RuCo2NiSi8 (space group C2/m) ((100) in-plane biaxial strain of +2%, no out-of-plane cell relaxation) was studied in r2SCAN, where its mean distance to the nearest neighbour equals 2.335 Å, its shortest distance from Co to its first shell of neighbours equals 2.300 Å and its longest distance from Co to its first shell of neighbours equals 2.375 Å.